In2Te5(II) (space group C2/c)
functional: r2SCAN+rVV10
K/G: 1.69
P-wave velocity V_P: 2.40 km/s
v_t: 1.38 km/s
average sound speed v_avg: 1.53 km/s
T_Debye: 140 K
minimum lattice thermal conductivity: 0.27 W/(m K)